First-principles data

* CdC4N2H14Cl4 in P2_1/c: r2SCAN+D4 mass density 2.12 g/cm³, energy relative to competing phases 50 meV atom⁻¹
* CuAuSn in P6_3/mmc: r²SCAN mass density 11.39 g/cm³, energy relative to competing phases 266 meV atom⁻¹, cohesive energy 3.35 eV atom⁻¹, electronic DOS g(E_F) 0.37 per eV per atom
* α-zinc pyrovanadate: r²SCAN mass density 3.95 g/cm³, energy relative to competing phases -20 meV atom⁻¹, cohesive energy 5.17 eV atom⁻¹
* Li4OI2 in I4/mmm: r2SCAN+D4 mass density 3.80 g/cm³, energy relative to competing phases 29 meV atom⁻¹
* MoAs2O7 in P2_1/c: r²SCAN mass density 4.07 g/cm³, energy relative to competing phases -1 meV atom⁻¹, cohesive energy 4.70 eV atom⁻¹
* CsGdZnTe3 in Cmcm: r2SCAN+rVV10 mass density 5.65 g/cm³, energy relative to competing phases -19 meV atom⁻¹, cohesive energy 3.66 eV atom⁻¹; vs experiment: density 5.679 g/cm³ (orthorhombic, 153 K, calculated from X-ray cell)
* Pd4Ag in R-3m: r²SCAN mass density 11.54 g/cm³, energy relative to competing phases 14 meV atom⁻¹, cohesive energy 3.87 eV atom⁻¹, electronic DOS g(E_F) 1.16 per eV per atom
* Sr2Ca2P2O in I4/mmm: r2SCAN+rVV10 mass density 3.40 g/cm³, energy relative to competing phases -85 meV atom⁻¹, cohesive energy 4.57 eV atom⁻¹